DFT results

At the scalar-relativistic CCSD(T) level, an isolated neutral Mn–Mn atom pair (lowest-lying state found, central collision (b = 0), energy in the centre-of-mass frame) (remark: not checked against measurements) shows an apsis of the collision at 10 eV of 1.304 Å, an apsis of the collision at 30 eV of 1.109 Å, an apsis of the collision at 100 eV of 0.889 Å, an apsis of the collision at 300 eV of 0.693 Å, an apsis of the collision at 1000 eV of 0.510 Å and an apsis of the collision at 3000 eV of 0.3502 Å. According to scalar-relativistic ωB97M-V, an isolated pair of neutral Sc and Tc atoms (lowest electronic state found, head-on collision, by centre-of-mass energy) (remark: not checked against measurements) has an apsis of the collision at 1 eV of 1.626 Å, an apsis of the collision at 3 eV of 1.546 Å, an apsis of the collision at 10 eV of 1.408 Å, an apsis of the collision at 30 eV of 1.236 Å, an apsis of the collision at 100 eV of 1.008 Å and an apsis of the collision at 300 eV of 0.801 Å. At the scalar-relativistic r2SCAN level, a single gas-phase pair of neutral Ar and Nb atoms (lowest-lying state found, central collision (b = 0), energy in the centre-of-mass frame) (remark: not checked against measurements) shows an apsis of the collision at 1 eV of 2.161 Å, an apsis of the collision at 3 eV of 1.939 Å, an apsis of the collision at 10 eV of 1.658 Å, an apsis of the collision at 30 eV of 1.373 Å, an apsis of the collision at 100 eV of 1.061 Å and an apsis of the collision at 300 eV of 0.807 Å. At the scalar-relativistic r2SCAN level, a single gas-phase pair of neutral O and Ag atoms (lowest-lying state found, central collision (b = 0), energy in the centre-of-mass frame) (remark: not checked against measurements) shows an apsis of the collision at 1 eV of 1.518 Å, an apsis of the collision at 3 eV of 1.440 Å, an apsis of the collision at 10 eV of 1.289 Å, an apsis of the collision at 30 eV of 1.099 Å, an apsis of the collision at 100 eV of 0.861 Å and an apsis of the collision at 300 eV of 0.655 Å. At the scalar-relativistic MP2 level, a single gas-phase pair of neutral Ga and In atoms (lowest-lying state found, central collision (b = 0), energy in the centre-of-mass frame) (remark: not checked against measurements) shows an apsis of the collision at 1 eV of 1.975 Å, an apsis of the collision at 3 eV of 1.843 Å, an apsis of the collision at 10 eV of 1.621 Å, an apsis of the collision at 30 eV of 1.378 Å, an apsis of the collision at 100 eV of 1.114 Å and an apsis of the collision at 300 eV of 0.883 Å. According to scalar-relativistic Hartree-Fock, a single gas-phase pair of neutral Ne and Rb atoms (lowest-lying state found, central collision (b = 0), energy in the centre-of-mass frame) (remark: not checked against measurements) has an apsis of the collision at 1 eV of 2.193 Å, an apsis of the collision at 3 eV of 1.891 Å, an apsis of the collision at 10 eV of 1.562 Å, an apsis of the collision at 30 eV of 1.238 Å, an apsis of the collision at 100 eV of 0.908 Å and an apsis of the collision at 300 eV of 0.683 Å. According to scalar-relativistic r2SCAN, a single gas-phase pair of neutral Sc and Ti atoms (lowest-lying state found, central collision (b = 0), energy in the centre-of-mass frame) (remark: not checked against measurements; r2SCAN's free Ti atom has a configuration that isn't the lowest in CCSD(T)) has an apsis of the collision at 1 eV of 1.680 Å, an apsis of the collision at 3 eV of 1.571 Å, an apsis of the collision at 10 eV of 1.398 Å, an apsis of the collision at 30 eV of 1.188 Å, an apsis of the collision at 100 eV of 0.924 Å and an apsis of the collision at 300 eV of 0.703 Å. At the scalar-relativistic ωB97M-V level, an isolated pair of neutral Ge and La atoms (lowest electronic state found, head-on collision, by centre-of-mass energy) (remark: not checked against measurements) shows an apsis of the collision at 1000 eV of 0.667 Å and an apsis of the collision at 3000 eV of 0.4717 Å. At the scalar-relativistic CCSD(T) level, an isolated pair of neutral W and Pb atoms (lowest electronic state found, head-on collision, by centre-of-mass energy) (remark: not checked against measurements; lacks spin-orbit coupling, which matters here; less sure, as one determinant describes the pair poorly) shows an apsis of the collision at 1 eV of 2.108 Å, an apsis of the collision at 3 eV of 2.012 Å and an apsis of the collision at 10 eV of 1.821 Å. At the scalar-relativistic LDA level, an isolated pair of neutral Cr and Pd atoms (lowest electronic state found, head-on collision, by centre-of-mass energy) (remark: not checked against measurements) shows an apsis of the collision at 1 eV of 1.688 Å, an apsis of the collision at 3 eV of 1.613 Å, an apsis of the collision at 10 eV of 1.460 Å, an apsis of the collision at 30 eV of 1.259 Å, an apsis of the collision at 100 eV of 1.022 Å and an apsis of the collision at 300 eV of 0.806 Å. According to scalar-relativistic ωB97M-V, a single gas-phase pair of neutral Ni and Ga atoms (lowest-lying state found, central collision (b = 0), energy in the centre-of-mass frame) (remark: not checked against measurements) has an apsis of the collision at 1 eV of 1.740 Å, an apsis of the collision at 3 eV of 1.623 Å, an apsis of the collision at 10 eV of 1.436 Å, an apsis of the collision at 30 eV of 1.229 Å, an apsis of the collision at 100 eV of 0.990 Å and an apsis of the collision at 300 eV of 0.771 Å. According to scalar-relativistic LDA, a single gas-phase pair of neutral P and Fe atoms (lowest-lying state found, central collision (b = 0), energy in the centre-of-mass frame) (remark: not checked against measurements) has an apsis of the collision at 1000 eV of 0.4584 Å and an apsis of the collision at 3000 eV of 0.3042 Å. At the scalar-relativistic PBE0 level, a single gas-phase pair of neutral Tc and La atoms (lowest-lying state found, central collision (b = 0), energy in the centre-of-mass frame) (remark: not checked against measurements) shows an apsis of the collision at 1000 eV of 0.713 Å and an apsis of the collision at 3000 eV of 0.516 Å. According to scalar-relativistic LDA, a single gas-phase pair of neutral Ge and Pd atoms (lowest-lying state found, central collision (b = 0), energy in the centre-of-mass frame) (remark: not checked against measurements) has an apsis of the collision at 1000 eV of 0.626 Å and an apsis of the collision at 3000 eV of 0.4534 Å. According to scalar-relativistic Hartree-Fock, a single gas-phase pair of neutral Ga and Mo atoms (lowest-lying state found, central collision (b = 0), energy in the centre-of-mass frame) (remark: not checked against measurements) has an apsis of the collision at 1 eV of 2.259 Å, an apsis of the collision at 3 eV of 2.007 Å, an apsis of the collision at 10 eV of 1.690 Å, an apsis of the collision at 30 eV of 1.397 Å, an apsis of the collision at 100 eV of 1.094 Å and an apsis of the collision at 300 eV of 0.839 Å. According to scalar-relativistic Hartree-Fock, a single gas-phase pair of neutral Fe and Sn atoms (lowest-lying state found, central collision (b = 0), energy in the centre-of-mass frame) (remark: not checked against measurements) has an apsis of the collision at 1 eV of 2.149 Å, an apsis of the collision at 3 eV of 1.975 Å, an apsis of the collision at 10 eV of 1.700 Å, an apsis of the collision at 30 eV of 1.415 Å, an apsis of the collision at 100 eV of 1.121 Å and an apsis of the collision at 300 eV of 0.857 Å.